Simulation summary

According to PET-OMat-S+D3(BJ) (machine-learned potential), Al3 As4 In1 [I-42m] has a V/N of 24 Å^3/atom.